ωB97M-V//r2SCAN+rVV10 run on amorphous SiO2 with 4.1 OH per nm², reaction O-H* + Si(nPr)Cl3 → O-Si(nPr)Cl2* + HCl (first ligand exchange), 1.45 nm² cell (remark: r2SCAN+rVV10 missed its lab check on barriers; a higher saddle may lie on the way; one patch of a glass that a learned potential made) finished: activation barrier (from the adsorbed state) = 1.38 eV, transition-state energy (relative to the separated reactants) = 0.50 eV, reverse barrier (from the adsorbed products) = 1.20 eV, overall barrier (largest rise from any state to a later one, desorption included) = 1.38 eV
r2SCAN+rVV10 run on H-passivated Si(001)-(2×1) with +3.0% biaxial in-plane strain, reaction SiH4(g) + H* → SiH3* + H2(g) (exchange with a surface group; the molecule's Si atom gives one of its own H atoms to the leaving group, and takes the surface's) at a surface Si atom, 2.51 nm² cell (remark: not checked against measurements) finished: activation barrier (from the adsorbed state) = 2.32 eV, transition-state energy (relative to the separated reactants) = 2.11 eV, reverse barrier (from the adsorbed products) = 2.28 eV, overall barrier (largest rise from any state to a later one, desorption included) = 2.32 eV